{"formula": "amorphous InGaZnO4 of low density (5.24 g/cm³)", "case": "Zn atom (bonded to 4 O; 2.48 Å from the defect) at interstitial H (charge +1; as a hydroxyl; nearest metals Zn at 2.5 Å, Zn at 2.5 Å, In at 2.8 Å, In at 2.8 Å and Ga at 2.9 Å)", "xc": "r2SCAN", "remark": "not checked against measurements; a learned potential made the glass; includes a lasting rearrangement of the glass; without the cell's charged background, about 0.2 eV higher per unit of positive charge; with the core hole its sign may differ", "initial-state Zn 1s core-level binding energy shift relative to the Zn average in the defect-free film [eV]": 0.52, "change in the atom's initial-state Zn 1s binding energy on introducing the defect [eV]": -0.07}